crystal  symmetry  system  functional  remark  d_min(Ge–P), q = 0 [Å]  off-center displacement of Ge (charge state 0) [Å]
zinc blende AlP  F-43m  germanium on the aluminum site  r²SCAN  this charge state isn't settled  2.41  0.06